{"compound": "Al8SbAs7", "space_group": "F-43m", "system": "interstitial Cr, an ordered alloy", "method": "r2SCAN with HSE06 band edges", "remark": "a lower state may be missing; a further charge may be stable", "lowest stable charge state [e]": 0.00}
{"compound": "first intermediate in the aqueous cleavage of the Ge-O bond of Ge(OH)3-OSiH3 (a cluster model of SiGe's oxide) by acid hydrolysis with H3O⁺", "system": "1 further explicit water, etchant at 1 mol/L, associative path; at this point: adduct", "method": "B3LYP-D4/C-PCM", "r(Ge–O_leaving) [Å]": 1.856}